Computed values

r2SCAN gives Zr3Pd4Bi4 (I-42m) a shear modulus μ of 39 GPa and a Young's modulus of elasticity of 103 GPa.
r2SCAN+rVV10 predicts that Al2BiSb (I-42d) has a shear modulus μ of 29 GPa and a Young's modulus of elasticity of 74 GPa.
r2SCAN predicts that ZnInAsTe (R3m, No. 160) has a shear modulus μ of 26 GPa and a Young's modulus of elasticity of 68 GPa.
r2SCAN gives AuTl2 (I4/mcm, No. 140) a shear modulus μ of 8 GPa and a Young's modulus of elasticity of 23 GPa.
r2SCAN gives wurtzite-derived Zn2PN3 a shear modulus μ of 105 GPa and a Young's modulus of elasticity of 266 GPa.
r2SCAN predicts that Y4NiGe8 (Pmm2, No. 25) has a shear modulus μ of 53 GPa and a Young's modulus of elasticity of 130 GPa.
r2SCAN gives Zn2SiO4 (zinc silicate) (I-42d, No. 122) a shear modulus μ of 47 GPa and a Young's modulus of elasticity of 127 GPa.
r2SCAN predicts that Zr6N5 (C2/m, No. 12) has a shear modulus μ of 124 GPa and a Young's modulus of elasticity of 315 GPa.
r2SCAN predicts that ZnAlAsSe (Pmn21, No. 31) has a shear modulus μ of 37 GPa and a Young's modulus of elasticity of 94 GPa.
r2SCAN gives Y2Si (I4/mmm, No. 139) a shear modulus μ of 47 GPa and a Young's modulus of elasticity of 115 GPa.
r2SCAN predicts that Ni3FeS4 (P-43m, No. 215) has a shear modulus μ of 26 GPa and a Young's modulus of elasticity of 67 GPa.
r2SCAN predicts that PdCrO2 delafossite has a shear modulus μ of 72 GPa and a Young's modulus of elasticity of 192 GPa.
r2SCAN gives Ti3SnO8 (P2, No. 3) a shear modulus μ of 92 GPa and a Young's modulus of elasticity of 242 GPa.
r2SCAN predicts that La3MgN (Pm-3m, No. 221) has a shear modulus μ of 35 GPa and a Young's modulus of elasticity of 88 GPa.
r2SCAN predicts that Ti6Zn5In (Immm, No. 71) has a shear modulus μ of 64 GPa and a Young's modulus of elasticity of 161 GPa.
r2SCAN predicts that Y4Al6O15 (C2/c) has a shear modulus μ of 43 GPa and a Young's modulus of elasticity of 115 GPa.